* Sc2Pd6Ga in R-3m: r²SCAN average volume per atom 17 Å^3/atom
* BaRhBi in C2/m: r²SCAN+rVV10 per-atom electron population of the occupied Ba(5p) states 6.0, barium 5p band centre (filled states only, Fermi level at zero) -13.77 eV, per-atom electron population of the occupied Rh(4d) states 8.7, rhodium 4d band centre (filled states only, Fermi level at zero) -1.99 eV, per-atom electron population of the occupied Bi(6s) states 1.8, bismuth 6s band centre (filled states only, Fermi level at zero) -10.98 eV
* MoPt6Ga in P4/mmm: r²SCAN bulk modulus B 253 GPa
* Na3Ga(HPO4)(PO4)(OH) in C2/m: r²SCAN elastic stiffness C11 117 GPa, elastic stiffness C12 40.4 GPa, elastic stiffness C13 49.3 GPa, elastic stiffness C22 129 GPa, elastic stiffness C23 40.9 GPa, elastic stiffness C33 83.8 GPa
* Fe2RhPd in P4/mmm: r²SCAN electric field gradient Vzz at Fe -0.76 ×10²¹ V/m², EFG asymmetry parameter η at the Fe site 0.00, electric field gradient Vzz at Rh 1.30 ×10²¹ V/m², EFG asymmetry parameter η at the Rh site 0.00, electric field gradient Vzz at Pd -0.68 ×10²¹ V/m², EFG asymmetry parameter η at the Pd site 0.00
* AlNS2Cl4 in Pnma: r²SCAN+rVV10 shifted to the HSE06 gap long-wavelength index of refraction 2.04, clamped-ion dielectric permittivity ε(∞) 4.15, n at 589 nm 2.25, optical birefringence (λ → ∞) 0.866, Δn(589 nm) 1.236, absorption threshold for vertical transitions at α = 1 μm⁻¹ 3.11 eV
* NaUBr5 in C2/c: r²SCAN+U hole eff. mass (11° from bc-plane normal) 41 mₑ
* Ra2ScNbO6 in Fm-3m: r²SCAN shortest Nb–O distance 2.02 Å, shortest Sc–O distance 2.15 Å, shortest Ra–O distance 2.95 Å
* Ba3P3N7 in P2/c: HSE calculated direct gap Eg^dir 4.10 eV, calculated Eg^SOC 3.92 eV
* ZrRhPdAu in Pmmm: r²SCAN (remark: metallic, and in good metals electrons carry most of the heat) Pugh's ratio B/G 2.24, longitudinal acoustic velocity 4.98 km/s, shear-wave speed cs 2.64 km/s, average sound velocity 2.95 km/s, Debye temperature TD 346 K, κ_min 0.89 W/m·K
* Ag5Au2In in Pbam: r²SCAN Drude plasma frequency 6.91 eV, Fermi-surface rms average of vF 11.3 ×10⁵ m/s, λ × ρ0 12.2 ×10⁻¹⁶ Ω m², lowest plasma frequency ωp 6.56 eV, maximum Drude plasma frequency 7.23 eV, product of bulk resistivity and mean free path (ρ0λ) along the optimal axis 11.2 ×10⁻¹⁶ Ω m²
* BaAu2Se2 in I41/amd: r²SCAN+rVV10 calculated E_gap 1.6 eV
* NaTlTcCl6 in P-31c: r²SCAN+rVV10 magnetization M 0.0 Bohr magnetons per atom
* MgIrGe2 in Cmcm: r²SCAN bulk modulus B 125 GPa
* ordered SrGa0.25Al0.75 in Pmm2: r²SCAN Re εr at 633 nm wavelength -1.2, Im(ε) at 633 nm 11
* InAl2Br8 in C2/m: HSE calculated direct gap Eg^dir 0.99 eV
* SrAuZn2Si in I4mm: r²SCAN (remark: metallic, and in good metals electrons carry most of the heat) Pugh's ratio B/G 1.97, longitudinal acoustic velocity 4.19 km/s, shear-wave speed cs 2.31 km/s, average sound velocity 2.57 km/s, Debye temperature TD 283 K, κ_min 0.67 W/m·K
* Ti8CrGa2 in Immm: r²SCAN magnetization M 0.0 Bohr magnetons per atom
* Ba2CuGa in R3m: r²SCAN+rVV10 Ga quadrupolar coupling magnitude 3.59 MHz, position of the highest-frequency peak in the gallium NQR spectrum 1.79 MHz
* Sr2Zn3Ga in Cm: r²SCAN C_abs/V of a small sphere in water (400–700 nm) 21 μm²/μm³, C_abs/V of a small sphere in water (700–1350 nm) 5.2 μm²/μm³
* Ca3Pd6In2 in Im-3m: r²SCAN bulk modulus B 74 GPa
* BaRhP in P213: r²SCAN ΔHf -1.1 eV per atom
* LaZn3Ge in Cmcm: r²SCAN per-atom electron population of the occupied La(5d) states 2.7, lanthanum 5d band centre (filled states only, Fermi level at zero) -2.33 eV, per-atom electron population of the occupied La(4f) states 0.2, lanthanum 4f band centre (filled states only, Fermi level at zero) -1.68 eV, per-atom electron population of the occupied Zn(3d) states 9.9, zinc 3d band centre (filled states only, Fermi level at zero) -7.58 eV
* Ag2ZnSbS4 in I-4: r²SCAN Drude plasma frequency 1.03 eV, Fermi-surface rms average of vF 1.75 ×10⁵ m/s, λ × ρ0 95.0 ×10⁻¹⁶ Ω m², lowest plasma frequency ωp 0.86 eV, maximum Drude plasma frequency 1.11 eV, product of bulk resistivity and mean free path (ρ0λ) along the optimal axis 82.1 ×10⁻¹⁶ Ω m²
* NbRhSb in F-43m: r²SCAN ΔHf -0.4 eV per atom
* GdTeCl in P4/nmm: r²SCAN+rVV10 splitting between the top valence band and the next same-spin band 0.00 eV
* Ti3Cu4Ga2 in C2/m: r²SCAN elastic stiffness C44 66.2 GPa, elastic stiffness C55 71.5 GPa, elastic stiffness C66 76.6 GPa, elastic stiffness C15 -28.5 GPa, elastic stiffness C25 -4.3 GPa, elastic stiffness C35 -16.5 GPa
* Co2Ge in P4/nmm: r²SCAN interband contribution to ε2 at 0.5 eV 62, interband contribution to ε2 at 0.75 eV 68, interband contribution to ε2 at 1 eV 43, interband contribution to ε2 at 1.25 eV 31, interband contribution to ε2 at 1.5 eV 25, interband contribution to ε2 at 2 eV 20
* Y2RhGa8 in P4/mmm: r²SCAN electric field gradient Vzz at Y -0.84 ×10²¹ V/m², EFG asymmetry parameter η at the Y site 0.00, electric field gradient Vzz at Rh -0.74 ×10²¹ V/m², EFG asymmetry parameter η at the Rh site 0.00
* RbSnP2S7 in C2: r²SCAN+rVV10 magnetization M 0.0 Bohr magnetons per atom
* Cd2GeSe4 in I-4: r²SCAN+rVV10 E_hull 0.0 meV per atom, energy of cohesion 3.06 eV per atom, volumetric mass density 5.51 g cm⁻³
* KPtAtO6 in P312: r²SCAN shifted to the HSE06 gap real part of the refractive index at 589 nm with the electric field perpendicular to c 3.39, n (E ∥ c, λ = 589 nm) 2.03